formula & space group & case & functional & remark & result & measured \\
\hline
tetragonal La$_2$SrS$_2$H$_4$ & I4/mmm & - & r²SCAN & - & calculated E$_g$ (direct) 2.035 eV & - \\
trigonal Cd$_2$MgS$_3$ & P3m1 & (0001) in-plane biaxial strain of -3% & HSE & - & calculated E$_g$ (direct) 2.452 eV & - \\
Al2B2P3Sb & R3m & - & BLYP & - & calculated E$_g$ (direct) 0.607 eV & - \\
PNO & I212121 & +1% biaxial strain in the (010) plane & DD-r2SCANH & - & calculated E$_g$ (direct) 8.960 eV & - \\
tetragonal Al$_4$NPAs$_2$ & P$\bar{4}$2m & (001) in-plane biaxial strain of -1% & MS2 & doubtful: the gap is so narrow that the bands may be crossed or inverted & calculated E$_g$ (direct) 0.194 eV & - \\
CdZn3Se3Te & P3m1 & +1.5% uniaxial strain along [11-20], other dimensions held & B1WC & - & calculated E$_g$ (direct) 0.639 eV & - \\
MgCdSSe & Pmm2 & +0.8% biaxial strain in the (010) plane & DD-RSH-CAM & - & calculated E$_g$ (direct) 3.137 eV & - \\
GaSb (gallium(III) antimonide) & - & (001) in-plane biaxial strain of +2% & r²SCAN & doubtful: the gap is so narrow that the bands may be crossed or inverted & calculated E$_g$ (direct) 0.098 eV & unstrained GaSb (zinc blende, F-43m): band gap 0.73 eV (300 K, direct) \\
orthorhombic In$_6$NP$_5$ & Pmm2 & - & B3PW91 & - & calculated E$_g$ (direct) 0.756 eV & - \\
CdHg3S4 & R3m & at 0.5 GPa & HSE & - & calculated E$_g$ (direct) 0.723 eV & - \\
InAl3P3Sb & Pmm2 & +3% biaxial strain in the (001) plane & HSE & - & calculated E$_g$ (direct) 1.599 eV; energy relative to the unstrained structure 14.30 meV/atom; average in-plane normal stress (+ tensile, − compressive) 3.127 GPa & - \\
zinc-blende AlAs & F-43m & +1.5% biaxial strain in the (001) plane & HSE & - & calculated E$_g$ (direct) 2.652 eV & unstrained AlAs (F-43m): smallest direct gap 3.13 eV (Γ point) \\
CdHgZnSe3 & P3m1 & - & M08-HX & - & calculated E$_g$ (direct) 3.370 eV & - \\
InNbO4 & P2/c & - & DD-r2SCANH & - & calculated E$_g$ (direct) 5.677 eV & - \\
orthorhombic PbNa$_2$I$_4$ & Cmmm & (001) in-plane biaxial strain of +1.2% & GGA-PBEsol & - & calculated E$_g$ (direct) 2.984 eV & - \\
tetragonal CaB$_2$C$_2$ & I4/mcm & - & LDA & - & calculated E$_g$ (direct) 0.733 eV & - \\